orthorhombic BaCu4Te3 (Cmcm) by r²SCAN shifted to the HSE06 gap -> RI (long-wavelength limit) 3.27, ε_inf 10.7, refractive index at 589 nm 3.73, Δn(λ → ∞) 0.251, double refraction for 589 nm light 0.440, photon energy hν at the 1 per micron onset of direct absorption 0.87 eV
orthorhombic GdSI (Pmmn) by r²SCAN+rVV10 -> average QTAIM charge of Gd 1.93 e, average QTAIM charge of S -1.29 e, average QTAIM charge of I -0.63 e